Simulation summary

| compound | case | method | remark | min E_seg vs. interstitial solute in bulk Cu (E_seg < 0: segregation favored) [eV] |
|---|---|---|---|---|
| oxygen at the coherent interface between copper (111) and bilayer hexagonal BN | one solute atom per 0.66 nm², matched at 1:1 surface cells, rotated by 0°, BN strained by 0.7% and 0.7% | r2SCAN+rVV10 | not checked against measurements; an idealized interface, with no sites tried inside the BN | -2.00 |
| N at the Σ3 (111)[1-10] symmetric tilt grain boundary in fcc Cu | one solute atom per 0.66 nm² | RPBE | the same calculation in r2SCAN missed its lab check | -0.08 |
| O segregated to the coincidence interface between Cu(001) and TiN(001) | one solute atom per 0.83 nm², matched at 13:9 surface cells, rotated by 33.7°, TiN strained by 1.5% and 1.5% | GGA-PBEsol | not checked against measurements; an idealized interface, with no sites tried inside the TiN | -1.93 |
| H at the Cu(111)/Ta-terminated rock-salt TaN(111) coincidence interface | one solute atom per 0.72 nm², matched at 13:9 surface cells, rotated by 13.9°, TaN strained by -2.3% and -2.3% | RPBE | not checked against measurements; an idealized interface, with no sites tried inside the TaN; the partner has distorted | -0.61 |